Simulation summary

Crystal  System  Theory  Remark  Quadrupole coupling C_Q of ¹⁷O [MHz]
underdense amorphous InGaZnO4 of density 5.53 g/cm³  O atom (bonded to 1 In, 1 Ga and 2 Zn at 1.90 to 2.24 Å), sample 6, generated by quenching, no defect introduced  HSE06 on r2SCAN geometries  such values missed their lab check; a learned potential made the glass  2.79